First-principles data

Task: estimate the r²SCAN result for BaCdF4 (space group Cmc21).
Answer: minimum cadmium–fluorine bond distance d_min 2.18 Å and minimum barium–fluorine bond distance d_min 2.58 Å

Task: estimate the r²SCAN result for ZrRh2Si2 (space group I4/mmm).
Answer: first-neighbor distance r(Si–Si) 2.32 Å, minimum rhodium–silicon bond distance d_min 2.36 Å and minimum zirconium–silicon bond distance d_min 3.00 Å

Q: What does r²SCAN+rVV10 give for CmTe2O5Br (space group I4/mmm)?
A: The minimum tellurium–oxygen bond distance d_min is 1.92 Å, the nearest-neighbour distance d(Cm–O) is 2.57 Å and the minimum tellurium–bromine bond distance d_min is 3.33 Å.

Q: What does r²SCAN give for Dy4MgRh (space group F-43m)?
A: The minimum dysprosium–rhodium bond distance d_min is 2.80 Å, the first-neighbor distance r(Mg–Mg) is 3.06 Å and the minimum dysprosium–magnesium bond distance d_min is 3.31 Å.